DFT results

crystal	space group	case	functional	closest He-Ti contact [Å]	closest He-N contact [Å]
Ti₂N (dititanium nitride)	P4₂/mnm, tetragonal	He at an interstitial site (Heᵢ), another low site, He next to 4 Ti and 4 N, 1.93 Å from the nearest ideal Ti site	r²SCAN	2.06	2.56